DFT results

Within PET-OMat-S (machine-learned potential), Ag3Sb (100) (Pmmn) (12.0-Å-thick slab) is found to have a surface formation energy of 0.43 J/m2.
Within LDA (VWN), ordered Hf0.5Zr0.5N (110) (P4/mmm) (6.9-Å-thick slab) (remark: doubtful: it includes the strain energy of another functional's geometry) is found to have a surface formation energy of 1.87 J/m2.
Within WC, hcp Ti (0001) (11.5-Å-thick slab) (remark: doubtful: it includes the strain energy of another functional's geometry) is found to have a surface formation energy of 2.14 J/m2. Experimentally, Ti (P63/mmc) has a mean surface energy of 1.7 J/m².
Nb2W3 (010) (Fmmm) (4.5-Å-thick slab) was studied in MACE-MPA-0 (machine-learned potential), where its surface formation energy equals 2.64 J/m2.